First-principles data

Calculations on a Zn atom (neighbours O at 1.83, 1.92 and 2.06 Å; nearest metal Zn at 2.81 Å) in gallium zinc oxide (amorphous, 1 Ga per 5 Zn) (defect-free, quenched sample 1) with LAK ΔSCF on r2SCAN geometries (remark: not checked against measurements; a learned potential made the glass) yield a core-level Zn 2p binding-energy shift (relative to its element's mean in the defect-free film) of 0.91 eV.
Calculations on a Zn atom (neighbours O at 1.92, 2.09 and 2.13 Å; H at 1.54 Å; nearest metal Zn at 3.04 Å; 1.54 Å from the defect) at an O vacancy holding one H (charge -1; as H on metal; the missing O was bonded to 1 In, 2 Ga and 1 Zn; nearest metals Ga at 1.3 Å, In at 1.7 Å, Zn at 2.7 Å, Ga at 3.1 Å and Zn at 3.3 Å) in In-Ga-Zn oxide (amorphous, 2:1:3 metal atomic ratio) with LAK ΔSCF on r2SCAN geometries (remark: not checked against measurements; a learned potential made the glass; metals trap two of the electrons, and in HSE06 such forms are almost never as stable as charge +1; without the cell's charged background, about 0.2 eV higher per unit of positive charge) yield a core-level Zn 2p binding-energy shift (relative to its element's mean in the defect-free film) of -0.10 eV.
With HSE06 ΔSCF on r2SCAN geometries, we obtain for a Zn atom (neighbours O at 1.93, 2.01, 2.09 and 2.17 Å; nearest metal Zn at 2.92 Å; 2.03 Å from the defect) at an O vacancy (charge +2; the missing O was bonded to 1 In, 1 Ga and 2 Zn; nearest metals Zn at 2.0 Å, Zn at 2.3 Å, In at 2.6 Å, Ga at 2.9 Å and Ga at 3.2 Å) in In-Ga-Zn oxide (amorphous, 5:1:3 metal atomic ratio) (remark: not checked against measurements; a learned potential made the glass; includes a lasting rearrangement of the glass; without the cell's charged background, about 0.2 eV higher per unit of positive charge) a core-level Zn 2p binding-energy shift (relative to its element's mean in the defect-free film) of 0.52 eV.
Calculations on a Zn atom (neighbours O at 1.91, 1.93 and 1.99 Å; H at 1.73 Å; nearest metal Zn at 2.94 Å; 1.73 Å from the defect) at an O vacancy holding one H (charge -1; as H on metal; the missing O was bonded to 3 In and 1 Zn; nearest metals Zn at 1.9 Å, In at 2.2 Å, In at 2.2 Å, In at 2.8 Å and Zn at 3.5 Å) in In-Ga-Zn oxide (amorphous, 2:1:1 metal atomic ratio) with LAK ΔSCF on r2SCAN geometries (remark: not checked against measurements; a learned potential made the glass; it may ionize in a larger cell; metals trap two of the electrons, and in HSE06 such forms are almost never as stable as charge +1; without the cell's charged background, about 0.2 eV higher per unit of positive charge) yield a core-level Zn 2p binding-energy shift (relative to its element's mean in the defect-free film) of 0.25 eV.
With r2SCAN ΔSCF, we obtain for the vacancy–Mg complex (VZn–MgZn) in OZn (charge -2, atom: Zn with 4 O at 1.88 to 2.05 Å, 3.2 Å from the defect) (remark: such values missed their lab check, which had only other elements) a core-level Zn 2p binding-energy shift (relative to the perfect crystal) of -0.99 eV, an initial-state part of the Zn 2p shift (relative to the perfect crystal) of -0.99 eV and a final-state (screening) part of the Zn 2p shift (relative to the perfect crystal) of 0.00 eV.
With r2SCAN ΔSCF, we obtain for a Zn atom (neighbours O at 1.94, 1.95 and 2.03 Å; H at 1.61 Å; nearest metal Ga at 3.05 Å; 1.61 Å from the defect) at an O vacancy holding one H (charge +1; as H on metal; the missing O was bonded to 2 Ga and 1 Zn; nearest metals Zn at 1.9 Å, Ga at 2.1 Å, Ga at 2.2 Å, Ga at 3.2 Å and Zn at 3.2 Å) in gallium zinc oxide (amorphous, 1 Ga per 1 Zn) (remark: not checked against measurements; a learned potential made the glass; without the cell's charged background, about 0.2 eV higher per unit of positive charge) a core-level Zn 2p binding-energy shift (relative to its element's mean in the defect-free film) of -0.01 eV.
Calculations on a Zn atom (neighbours O at 1.93, 1.95, 1.99 and 2.12 Å; nearest metal Ga at 3.22 Å) in a-InGaZnO4 cooled at a rate of 270 × 10¹² K/s (defect-free, quenched sample 7) with r2SCAN ΔSCF (remark: not checked against measurements; a learned potential made the glass) yield a core-level Zn 2p binding-energy shift (relative to its element's mean in the defect-free film) of -0.31 eV.
Calculations on a Zn atom (neighbours O at 1.93, 1.93 and 2.03 Å; H at 1.66 Å; nearest metal Zn at 2.92 Å; 1.66 Å from the defect) at an O vacancy holding two H (charge 0; as two H on metals; the missing O was bonded to 4 Zn; nearest metals Zn at 1.9 Å, Zn at 2.0 Å, Zn at 2.1 Å, Zn at 2.1 Å and Zn at 3.7 Å) in In-Ga-Zn oxide (amorphous, 1:1:4 metal atomic ratio) with r2SCAN ΔSCF (remark: not checked against measurements; a learned potential made the glass; includes a lasting rearrangement of the glass) yield a core-level Zn 2p binding-energy shift (relative to its element's mean in the defect-free film) of -0.01 eV.
Calculations on a Zn atom (neighbours O at 1.93, 2.00 and 2.03 Å; H at 1.66 Å; nearest metal Zn at 2.57 Å; 1.66 Å from the defect) at interstitial H (charge -1; as H on metal; nearest metals Zn at 1.7 Å, Zn at 1.8 Å, Ga at 2.2 Å, Zn at 2.9 Å and Zn at 3.1 Å) in In-Ga-Zn oxide (amorphous, 1:1:2 metal atomic ratio) with LAK ΔSCF on r2SCAN geometries (remark: not checked against measurements; a learned potential made the glass; usually not the lowest form at this charge; includes a lasting rearrangement of the glass; without the cell's charged background, about 0.2 eV higher per unit of positive charge) yield a core-level Zn 2p binding-energy shift (relative to its element's mean in the defect-free film) of 0.23 eV.
With r2SCAN ΔSCF on HSE06 geometries, we obtain for a Zn atom (bonded to 3 O at 1.91 to 1.99 Å; 2.9 Å into the amorphous InGaZnO4 from the interface) in a stack of amorphous HfO2/amorphous InGaZnO4 heterostructure (remark: atoms' shifts narrowly missed their lab check; one small model of the interface) a core-level Zn 2p binding-energy shift (relative to the mean line inside the amorphous InGaZnO4) of -0.08 eV.
Calculations on a Zn atom (neighbours O at 1.94, 1.95, 1.95 and 2.06 Å; nearest metal Ga at 3.10 Å; 2.58 Å from the defect) at interstitial H (charge +1; as a hydroxyl; nearest metals Zn at 2.5 Å, In at 2.5 Å, Ga at 2.5 Å, Zn at 2.6 Å and In at 2.7 Å) in In-Ga-Zn oxide (amorphous, 1:3:2 metal atomic ratio) with r2SCAN ΔSCF (remark: not checked against measurements; a learned potential made the glass; without the cell's charged background, about 0.2 eV higher per unit of positive charge) yield a core-level Zn 2p binding-energy shift (relative to its element's mean in the defect-free film) of 0.17 eV.
With PBEsol ΔSCF on HSE06 geometries, we obtain for a Zn atom (bonded to 5 O at 1.96 to 2.26 Å; 2.2 Å into the amorphous InGaZn4O7 from the interface) in a stack of amorphous HfO2/amorphous InGaZn4O7 heterostructure (remark: atoms' shifts narrowly missed their lab check; one small model of the interface) a core-level Zn 2p binding-energy shift (relative to the mean line inside the amorphous InGaZn4O7) of -0.16 eV, an initial-state part of the Zn 2p shift (relative to the mean line inside the amorphous InGaZn4O7) of -0.24 eV and a final-state (screening) part of the Zn 2p shift (relative to the mean line inside the amorphous InGaZn4O7) of 0.08 eV.
Calculations on the F–Zn complex (F(i)–Zn(Si)) in Si (charge -1, atom: Zn with 1 F at 2.06 Å and 3 Si at 2.31 to 2.33 Å, part of the defect) with PBEsol ΔSCF on r2SCAN geometries (remark: such values missed their lab check, which had only other elements; one k-point can split like atoms by about 0.3 eV) yield a core-level Zn 2p binding-energy shift (relative to Zn on Si's site at charge -2) of 0.50 eV.
With HSE06 ΔSCF on r2SCAN geometries, we obtain for a Zn atom (with a share of the trapped electrons; neighbours O at 1.89 and 1.97 Å; nearest metal Ga at 2.37 Å; 2.52 Å from the defect) at an O vacancy holding one H (charge -1; as H on metal; the missing O was bonded to 2 Ga and 1 Zn; nearest metals Ga at 1.8 Å, Zn at 2.0 Å, Ga at 2.4 Å, Zn at 2.5 Å and Zn at 3.1 Å) in In-Ga-Zn oxide (amorphous, 1:3:6 metal atomic ratio) (remark: not checked against measurements; a learned potential made the glass; it may ionize in a larger cell; metals trap two of the electrons, and in HSE06 such forms are almost never as stable as charge +1; without the cell's charged background, about 0.2 eV higher per unit of positive charge) a core-level Zn 2p binding-energy shift (relative to its element's mean in the defect-free film) of -0.20 eV.
With r2SCAN ΔSCF, we obtain for a Zn atom (neighbours O at 1.93, 1.96, 2.16 and 2.30 Å; H at 1.63 Å; nearest metal Zn at 2.55 Å; 1.63 Å from the defect) at interstitial H (charge -1; as H on metal; nearest metals Zn at 1.6 Å, Zn at 1.8 Å, Zn at 1.8 Å, Zn at 2.5 Å and Zn at 3.3 Å) in indium zinc oxide (amorphous, 1 In per 3 Zn) (remark: not checked against measurements; a learned potential made the glass; usually not the lowest form at this charge; without the cell's charged background, about 0.2 eV higher per unit of positive charge) a core-level Zn 2p binding-energy shift (relative to its element's mean in the defect-free film) of 0.04 eV.
With HSE06 ΔSCF on r2SCAN geometries, we obtain for a Zn atom (neighbours O at 1.90, 1.93, 1.93 and 2.01 Å; nearest metal In at 2.96 Å) in In-Ga-Zn oxide (amorphous, 10:1:1 metal atomic ratio) (defect-free, quenched sample 1) (remark: not checked against measurements; a learned potential made the glass) a core-level Zn 2p binding-energy shift (relative to its element's mean in the defect-free film) of -0.23 eV.
With r2SCAN ΔSCF on HSE06 geometries, we obtain for a Zn atom (bonded to 3 O at 1.86 to 1.93 Å; 3.3 Å from the defect's centre; 1.6 Å into the amorphous InGaZn4O7 from the interface) at an O vacancy with 2 N in place of 2 O beside it (charge 0; 1.3 Å into the amorphous Al2O3 from the interface) in a stack of amorphous Al2O3/amorphous InGaZn4O7 heterostructure (remark: atoms' shifts narrowly missed their lab check; one small model of the interface; includes a wider rearrangement of the stack; atoms move off their sites) a core-level Zn 2p binding-energy shift (relative to the same atom without the defect) of 0.33 eV.
Calculations on a Zn atom (neighbours O at 1.92, 1.98 and 2.08 Å; H at 1.75 Å; nearest metal Zn at 2.95 Å; 1.75 Å from the defect) at an O vacancy holding one H (charge -1; as H on metal; the missing O was bonded to 2 Ga and 2 Zn; nearest metals Ga at 1.1 Å, Ga at 1.7 Å, Zn at 2.5 Å, Ga at 3.2 Å and Zn at 3.4 Å) in gallium zinc oxide (amorphous, 2 Ga per 1 Zn) with LAK ΔSCF on r2SCAN geometries (remark: not checked against measurements; a learned potential made the glass; metals trap two of the electrons, and in HSE06 such forms are almost never as stable as charge +1; includes a lasting rearrangement of the glass; without the cell's charged background, about 0.2 eV higher per unit of positive charge) yield a core-level Zn 2p binding-energy shift (relative to its element's mean in the defect-free film) of 0.01 eV.
Calculations on a Zn atom (neighbours O at 1.96, 1.97 and 2.01 Å; H at 1.75 Å; nearest metal Zn at 2.74 Å; 1.75 Å from the defect) at an O vacancy holding one H (charge +1; as H on metal; the missing O was bonded to 1 In and 3 Zn; nearest metals Zn at 1.9 Å, Zn at 2.0 Å, Zn at 2.2 Å, In at 2.4 Å and Zn at 3.0 Å) in indium zinc oxide (amorphous, 1 In per 1 Zn) with LAK ΔSCF on r2SCAN geometries (remark: not checked against measurements; a learned potential made the glass; without the cell's charged background, about 0.2 eV higher per unit of positive charge) yield a core-level Zn 2p binding-energy shift (relative to its element's mean in the defect-free film) of 0.43 eV.
Calculations on a Zn atom (neighbours O at 1.92, 1.95 and 1.99 Å; H at 1.73 Å; nearest metal Zn at 2.98 Å; 1.73 Å from the defect) at an O vacancy holding one H (charge -1; as H on metal; the missing O was bonded to 1 In, 2 Ga and 1 Zn; nearest metals Zn at 1.8 Å, In at 2.2 Å, Ga at 2.4 Å, Ga at 3.1 Å and Zn at 3.4 Å) in In-Ga-Zn oxide (amorphous, 1:2:1 metal atomic ratio) with HSE06 ΔSCF on r2SCAN geometries (remark: not checked against measurements; a learned potential made the glass; it may ionize in a larger cell; metals trap two of the electrons, and in HSE06 such forms are almost never as stable as charge +1; without the cell's charged background, about 0.2 eV higher per unit of positive charge) yield a core-level Zn 2p binding-energy shift (relative to its element's mean in the defect-free film) of 0.03 eV.
With r2SCAN ΔSCF on HSE06 geometries, we obtain for a Zn atom (bonded to 3 O at 1.98 to 2.13 Å and 1 Ga at 2.48 Å; 3.0 Å from the defect's centre; 1.3 Å into the amorphous In3GaZn2O8 from the interface) at an O vacancy with added H (charge +1; 0.4 Å into the amorphous HfO2 from the interface) in a stack of amorphous HfO2/amorphous In3GaZn2O8 heterostructure (remark: atoms' shifts narrowly missed their lab check; one small model of the interface; atoms move off their sites; the passivant doesn't stay bonded at the defect) a core-level Zn 2p binding-energy shift (relative to the mean line inside the amorphous In3GaZn2O8 without the defect) of 0.18 eV.
With PBEsol ΔSCF on HSE06 geometries, we obtain for a Zn atom (bonded to 4 O at 1.93 to 2.06 Å; 5.5 Å into the amorphous InGaZnO4 from the interface) in a stack of amorphous SiO2/amorphous InGaZnO4 heterostructure (remark: atoms' shifts narrowly missed their lab check; one small model of the interface) a core-level Zn 2p binding-energy shift (relative to the mean line inside the amorphous InGaZnO4) of -0.11 eV, an initial-state part of the Zn 2p shift (relative to the mean line inside the amorphous InGaZnO4) of -0.06 eV and a final-state (screening) part of the Zn 2p shift (relative to the mean line inside the amorphous InGaZnO4) of -0.05 eV.
Calculations on a Zn atom (neighbours O at 1.98, 2.07, 2.08 and 2.15 Å; H at 1.75 Å; nearest metal In at 2.97 Å; 1.75 Å from the defect) at an O vacancy holding two H (charge 0; as two H on metals; the missing O was bonded to 2 In and 1 Ga; nearest metals Ga at 1.8 Å, In at 2.1 Å, Zn at 3.0 Å, In at 3.2 Å and Zn at 3.4 Å) in In-Ga-Zn oxide (amorphous, 5:1:6 metal atomic ratio) with HSE06 ΔSCF on r2SCAN geometries (remark: not checked against measurements; a learned potential made the glass; includes a lasting rearrangement of the glass) yield a core-level Zn 2p binding-energy shift (relative to its element's mean in the defect-free film) of -0.06 eV.
With HSE06 ΔSCF on r2SCAN geometries, we obtain for a Zn atom (neighbours O at 1.89, 2.00, 2.01 and 2.13 Å; nearest metal Zn at 2.99 Å; 3.56 Å from the defect) at interstitial H (charge +1; as a hydroxyl; nearest metals Ga at 2.3 Å, Zn at 2.5 Å, In at 2.5 Å, Ga at 2.6 Å and Zn at 2.9 Å) in amorphous In-Ga-Zn oxide (In:Ga:Zn = 2:1:2) (remark: not checked against measurements; a learned potential made the glass; without the cell's charged background, about 0.2 eV higher per unit of positive charge) a core-level Zn 2p binding-energy shift (relative to its element's mean in the defect-free film) of 0.22 eV.